Simulation summary

[HSE06 ΔSCF on r2SCAN+rVV10 geometries] dried amorphous SiO2, with strained, exposed Si and 1.4 free OH per nm², C atom (in C4H10Al; bonded to 3 H and C; one of 2 alike) of reacted AlEt3 (split into C4H10Al (on O) and C2H5 (on Si)), coverage 0.69 per nm² (remark: its lab check passed, but had no case like this; one small patch, and a learned potential made the glass; the surface is metastable, as it has a lower form; other products may be lower): C 1s XPS binding energy referred to the vacuum level of the surface before adsorption and calibrated to a single measured peak = 290.11 eV
[PBEsol ΔSCF on r2SCAN+rVV10 geometries] bare α-Al2O3(0001), C atom (bonded to H and 2 C, and to Al of the surface; one of 2 alike) of intact adsorbed MgCp2, coverage 0.73 per nm² (remark: its lab check passed, but had no case like this; partly dissociated, with a bond stretched by over 18%): C 1s XPS binding energy referred to the vacuum level of the surface before adsorption and calibrated to a single measured peak = 289.15 eV
[PBEsol ΔSCF on r2SCAN+rVV10 geometries] Si(100)-(2×1) with the dangling bond of every dimer atom saturated by one Cl, C atom (in CH3; bonded to 3 H, and to Si of the surface) of reacted AlMe3 (split into C2H6AlCl (with Cl from the slab, with no bond to the surface) and CH3 (on Si)), at a coverage of 0.85/nm² (remark: its lab check passed, but had no case like this; other products may be lower): C 1s XPS binding energy referred to the vacuum level of the surface before adsorption and calibrated to a single measured peak = 289.36 eV
[r2SCAN ΔSCF on r2SCAN+rVV10 geometries] bare Mo(110), C atom (bonded to H and 2 C, and to 3 Mo of the surface; one of 2 alike) of intact adsorbed MgCp2, coverage 0.89 per nm² (remark: its lab check passed, but had no case like this; partly dissociated, with a bond stretched by over 18%): C 1s core-level binding energy (CLBE, Fermi-level reference, aligned to one measured peak) = 284.63 eV
[HSE06 ΔSCF on r2SCAN+rVV10 geometries] hydroxylated m-HfO2(-111) with terminal and bridging OH coverages of 2.3 and 2.3 nm⁻², C atom (in C6H15HfN2; bonded to 3 H and N; one of 2 alike) of the adsorbed product of the step O-Hf(NEtMe)3* → O-Hf(NEtMe)(NMeCHMe)* + HNEtMe (earlier: Hf(NEtMe)4 binds at O-H and loses NEtMe as HNEtMe), at a coverage of 0.76/nm² (remark: its lab check passed, but had no case like this; the product may have lower forms): C 1s XPS binding energy referred to the vacuum level of the surface before adsorption and calibrated to a single measured peak = 290.61 eV
[r2SCAN ΔSCF on r2SCAN+rVV10 geometries] bare Ru(0001), C atom (in C4CrO4; bonded to O and Cr; one of 2 alike) of reacted Cr(CO)6 (split into C4CrO4 (on Ru) and 2 × CO (on Ru)), coverage 0.99 per nm² (remark: its lab check passed, but had no case like this; other products may be lower): C 1s core-level binding energy (CLBE, Fermi-level reference, aligned to one measured peak) = 285.30 eV
[PBEsol ΔSCF on r2SCAN+rVV10 geometries] clean NiSi(010) slab (Miller indices referred to the Pnma cell with b shortest), C atom (bonded to 3 H and C) of intact adsorbed EtOH, at a coverage of 0.89/nm² (remark: its lab check passed, but had no case like this; the thin slab distorts; the surface is metastable, as it has a lower form; the hole is probably overscreened in this small cell): C 1s core-level binding energy (CLBE, Fermi-level reference, aligned to one measured peak) = 285.54 eV
[r2SCAN ΔSCF on r2SCAN+rVV10 geometries] pristine TiN (100) facet, C atom (bonded to H, O and 2 C) of intact adsorbed AlMe2(OiPr), at a coverage of 0.86/nm² (remark: its lab check passed, but had no case like this; the hole is probably overscreened in this small cell): C 1s core-level binding energy (CLBE, Fermi-level reference, aligned to one measured peak) = 287.88 eV
[PBEsol ΔSCF on r2SCAN+rVV10 geometries] bare RuAl(110), C atom (bonded to H and 2 O, and to Ru of the surface) of intact adsorbed HCOOH, coverage 1.00 per nm² (remark: its lab check passed, but had no case like this; at best metastable, as a reacted form is lower): C 1s core-level binding energy (CLBE, Fermi-level reference, aligned to one measured peak) = 286.69 eV
[HSE06 ΔSCF on r2SCAN+rVV10 geometries] gaseous tris(diethylamido)aluminium (Al(NEt2)3), C atom (bonded to 2 H, N and C; one of 6 alike), isolated molecule (remark: its lab check passed, but lacked some of these elements): C 1s XPS binding energy on the vacuum scale with single-line experimental calibration = 290.88 eV, C 1s XPS peak shift in binding energy, referenced to C with 4 bonded H neighbours in CH4 vapour = 0.04 eV
[PBEsol ΔSCF on r2SCAN+rVV10 geometries] bare Ir(111) surface, C atom (in C9H15Pt; bonded to 3 C and Pt) of the adsorbed product of the step Pt(MeCp)Me3 → C9H15Pt* + H* (Pt(MeCp)Me3 dissociates at a C-H bond of the ring's methyl), at a coverage of 0.98/nm² (remark: its lab check passed, but had no case like this; the product may have lower forms): C 1s core-level binding energy (CLBE, Fermi-level reference, aligned to one measured peak) = 285.14 eV
[r2SCAN ΔSCF on r2SCAN+rVV10 geometries] bare a-InGaZnO4 surface, C atom (bonded to 3 H and Al, and to In of the surface) of intact adsorbed AlMe3, at a coverage of 0.86/nm² (remark: its lab check passed, but had no case like this; one small patch, and a learned potential made the glass; at best metastable, as a reacted form is lower): C 1s XPS binding energy referred to the vacuum level of the surface before adsorption and calibrated to a single measured peak = 289.56 eV
[RPBE ΔSCF on r2SCAN+rVV10 geometries] bare C54-TiSi2(001), C atom (bonded to 3 H and C; 2.7 Å above the adsorbate-free surface's top heavy atom) of intact adsorbed AlEt3, coverage 0.64 per nm² (remark: its lab check passed, but had no case like this; the thin slab distorts; the surface is metastable, as it has a lower form): C 1s core-level binding energy (CLBE, Fermi-level reference, aligned to one measured peak) = 284.95 eV